DFT results

We ran r²SCAN on Co₃Cr/Al₂O₃ (remark: a learned potential made the glass; this method failed a lab check: effective work function on HfO₂) and found that its gate electrode EWF is 4.43 eV.

When a Sm₂O₂Te(101)/InGaN₂(010) [wurtzite (10-10)] stack is calculated with r2SCAN+rVV10 with HSE06 band edges (remark: 4f levels left out), the valence-band offset (Sm₂O₂Te minus InGaN₂) is 1.33 eV and the conduction-band offset (Sm₂O₂Te minus InGaN₂) is 1.76 eV.

When a Na₂O(110)/CuGaS₂(110) stack is calculated with r2SCAN+rVV10, the work of separation is 1.51 J/m², the minimum atom–atom distance between film and substrate is 1.88 Å and the interface dipole potential step ΔV is -3.22 eV.

When the InₓGa₁₋ₓSb (x = 0.3125)/InₓAl₁₋ₓSb (x = 0.8125) heterojunction, coherently strained to (001)-oriented InAs₀.₃₇₅Sb₀.₆₂₅ is calculated with HSE06+SOC (remark: a layer has next to no gap), the conduction-band offset (In₀.₈₁₂₅Al₀.₁₈₇₅Sb minus In₀.₃₁₂₅Ga₀.₆₈₇₅Sb) is 0.305 eV, the valence-band offset (In₀.₃₁₂₅Ga₀.₆₈₇₅Sb minus In₀.₈₁₂₅Al₀.₁₈₇₅Sb) is 0.109 eV, the calculated energy gap of In₀.₃₁₂₅Ga₀.₆₈₇₅Sb is 0.0412 eV and the calculated energy gap of In₀.₈₁₂₅Al₀.₁₈₇₅Sb is 0.455 eV.

We ran r2SCAN+rVV10 on a Hf₅Si₃(0001)/Au(111) stack and found that its work of separation is 3.86 J/m², its minimum atom–atom distance between film and substrate is 2.49 Å and its contact potential V_c is -2.19 eV.

We ran r2SCAN+rVV10 with HSE06 band edges on the WSSe/phosphorene vdW heterojunction (remark: this method failed a lab check: barrier for holes) and found that its valence-band offset (phosphorene minus WSSe) is -0.127 eV.

When the Zr(0001)/RbN₃(112) interface is calculated with r2SCAN+rVV10 with HSE06 band edges (remark: this method failed a lab check: a barrier's change between two metals on one substrate), the n-SBH is 1.45 eV and the p-SBH is 4.11 eV.

When an YMg(100)/Sb₂Te₃(0001) stack, lattice match 2 is calculated with r2SCAN+rVV10 (remark: this method failed a lab check: work of separation), the work of separation is 2.82 J/m².

We ran r2SCAN+rVV10 on WO₃(010) covered by Pd(111) (remark: this method failed a lab check: a work of adhesion's change between two substrates) and found that its work of separation is 0.620 J/m², its W_ad (capped at 2γ_metal) is 0.617 J/m² and its contact angle is 132 °.

We ran HSE06+SOC on the ZnₓCd₁₋ₓSe (x = 0.5)/MgS₁₋ₓSeₓ (x = 0.6875) heterojunction, coherently strained to (001)-oriented InP and found that its conduction-band offset (MgS₀.₃₁₂₅Se₀.₆₈₇₅ minus Zn₀.₅Cd₀.₅Se) is 0.984 eV, its valence-band offset (Zn₀.₅Cd₀.₅Se minus MgS₀.₃₁₂₅Se₀.₆₈₇₅) is 0.918 eV, its calculated energy gap of Zn₀.₅Cd₀.₅Se is 1.75 eV and its calculated energy gap of MgS₀.₃₁₂₅Se₀.₆₈₇₅ is 3.65 eV.

When the Al(100)/Na₃OCl(100) interface is calculated with r2SCAN+rVV10 with HSE06 band edges (remark: this method failed a lab check: a barrier's change between two metals on one substrate), the n-SBH is -0.0666 eV and the p-SBH is 3.73 eV.

We ran r2SCAN+rVV10 on R-3m B(01-12) on Pbca HfO2(001) and found that its work of separation is 2.58 J/m², its minimum atom–atom distance between film and substrate is 1.41 Å and its interface dipole potential step ΔV is -0.0577 eV.

We ran r2SCAN+rVV10 on a ScPt(111)/YPt₂(111) stack and found that its work of separation is 2.88 J/m², its minimum atom–atom distance between film and substrate is 2.55 Å and its contact potential V_c is 0.554 eV.

When In0.4375Ga0.5625Sb/In0.875Ga0.125As0.3125Sb0.6875 on In0.25Al0.75Sb(001) is calculated with HSE06+SOC (remark: a layer has next to no gap), the valence-band offset (In₀.₄₃₇₅Ga₀.₅₆₂₅Sb minus In₀.₈₇₅Ga₀.₁₂₅As₀.₃₁₂₅Sb₀.₆₈₇₅) is 0.0691 eV and the calculated energy gap of In₀.₄₃₇₅Ga₀.₅₆₂₅Sb is 0.256 eV.

We ran r²SCAN on TiMo (space group Cmmm) and found that its atomic volume is 16 A^3/atom.

We ran r2SCAN+rVV10 on a GaAs(110)/BaSe(100) stack and found that its work of separation is 0.340 J/m², its minimum atom–atom distance between film and substrate is 2.50 Å and its interface dipole potential step ΔV is 1.14 eV.

When FeB-type hafnium monoboride (space group Pnma) is calculated with r2SCAN+rVV10, the magnetic moment per atom is 0.0 μB per atom.

When a Zr₉S₂(001)/Ca₂ZnN₂(001) stack is calculated with r2SCAN+rVV10, the minimum atom–atom distance between film and substrate is 2.03 Å and the interface dipole potential step ΔV is 2.31 eV.

We ran r2SCAN+rVV10 with HSE06 band edges on a ScAlN₂(110) [wurtzite (10-10)]/InAs(110) stack and found that its valence-band offset (ScAlN₂ minus InAs) is -2.02 eV and its conduction-band offset (ScAlN₂ minus InAs) is 1.90 eV.

We ran r2SCAN+rVV10 on a LiZnP(110)/Sr₂In₂O₅(100) stack and found that its minimum atom–atom distance between film and substrate is 1.73 Å.

When F-43m TiCoSb(110) on Pm-3m BaSnO3(110), fit 3 is calculated with r2SCAN+rVV10, the work of separation is 2.50 J/m², the minimum atom–atom distance between film and substrate is 1.79 Å and the interface dipole potential step ΔV is 0.0642 eV.

When the MoTe₂/PtSTe vdW heterojunction is calculated with r2SCAN+rVV10, the interlayer binding energy is 15.7 meV/Å², the interlayer distance is 3.88 Å and the potential step due to the interface dipole is 0.00877 eV.

When the HfNI/antimonene vdW heterojunction is calculated with r2SCAN+rVV10 with HSE06 band edges (remark: this method failed a lab check: barrier for holes), the valence-band offset (antimonene minus HfNI) is 0.417 eV.

We ran r2SCAN+rVV10 on an Y₂BiO₂(103)/Pb₂O₃(10-1) stack and found that its minimum atom–atom distance between film and substrate is 2.15 Å and its interface dipole potential step ΔV is -1.12 eV.